Computed values

r2SCAN meta-GGA gives Ca$_4$As$_2$HI (R-3m) an energy of formation of -1.33 eV/atom.

DFT (PBEsol) gives Nb2PtSi2 (Immm) an energy of formation of -0.79 eV/atom.

DFT-LDA gives SrCaMgPBi (Cmc2$_1$) an energy of formation of -0.99 eV/atom.

rVV10 gives CrAsS4 (C2/m) an energy of formation of -0.41 eV/atom.

r2SCAN meta-GGA gives In$_2$GaBP$_3$Sb (Amm2) an energy of formation of -0.15 eV/atom.

PBEsol+SOC gives SrAg$_2$Sn$_3$ (P6/mmm) (remark: doubtful: it includes the strain energy of another functional's geometry) an energy of formation of -0.25 eV/atom.

DFT (PBEsol) gives Eu$_2$Bi$_3$ (Immm) an energy of formation of -0.76 eV/atom.

mBEEF gives Ra$_2$ZnF$_6$ (P-3m1) an energy of formation of -3.56 eV/atom.